First-principles data

[r2SCAN+rVV10] zero-bias junction of FE ZrO₂(001) (Pca2_1) with Ti-terminated TiN(111) on both sides, 8 cation planes thick, rock-salt TiN strained to fit the film, abrupt single-domain model, polarization counted from cubic fluorite, with 1/2 O removed and 1/2 N added for each outermost cation at its top interface, polarized toward the top interface, at the interface that the polarization points toward (remark: not checked against measurements; the film reconstructed here): z(outermost O) − z(outermost cations) in the film (z pointing outward) = 1.56 Å